r2SCAN gives a Ga atom (neighbours O at 1.82, 1.83, 1.83 and 1.86 Å; nearest metal Zn at 3.08 Å) in amorphous InGaZnO4 with a low mass density of 5.53 g cm⁻³ (quenched, defect-free, sample ID 3) (remark: not checked against measurements; a learned potential made the glass) a ΔEB(Ga 1s, initial state) with respect to the pristine-film Ga average of -0.36 eV.

r2SCAN gives a Ga atom (bonded to 4 O; 3.00 Å from the defect) at interstitial H (charge +1; as a hydroxyl; nearest metals Ga at 2.4 Å, In at 2.7 Å, In at 2.7 Å, Ga at 3.0 Å and Zn at 3.3 Å) in non-crystalline In–Ga–Zn oxide with [In]:[Ga]:[Zn] = 1:3:2 (remark: not checked against measurements; a learned potential made the glass; without the cell's charged background, about 0.2 eV higher per unit of positive charge; with the core hole its sign may differ) a ΔEB(Ga 1s, initial state) with respect to the pristine-film Ga average of -0.22 eV and a defect-induced initial-state shift in the Ga 1s binding energy of the same atom of 0.17 eV.

r2SCAN predicts that a Ga atom (bonded to 5 O; 3.67 Å from the defect) at an O vacancy (charge 0; the missing O was bonded to 2 Ga; nearest metals Ga at 1.3 Å, Ga at 1.6 Å, Ga at 3.0 Å, Ga at 3.5 Å and Ga at 3.7 Å) in amorphous Ga2O3 (remark: not checked against measurements; a learned potential made the glass; includes a lasting rearrangement of the glass; with the core hole its sign may differ) has a ΔEB(Ga 1s, initial state) with respect to the pristine-film Ga average of -0.22 eV and a defect-induced initial-state shift in the Ga 1s binding energy of the same atom of 0.02 eV.

r2SCAN gives a Ga atom (bonded to 4 O; 3.56 Å from the defect) at interstitial H (charge -1; as H on metal; nearest metals Zn at 1.6 Å, In at 2.2 Å, Ga at 2.2 Å, Ga at 3.3 Å and Zn at 3.6 Å) in non-crystalline In–Ga–Zn oxide with [In]:[Ga]:[Zn] = 1:2:1 (remark: not checked against measurements; a learned potential made the glass; usually not the lowest form at this charge; includes a lasting rearrangement of the glass; without the cell's charged background, about 0.2 eV higher per unit of positive charge; with the core hole its sign may differ) a ΔEB(Ga 1s, initial state) with respect to the pristine-film Ga average of 0.01 eV and a defect-induced initial-state shift in the Ga 1s binding energy of the same atom of 0.34 eV.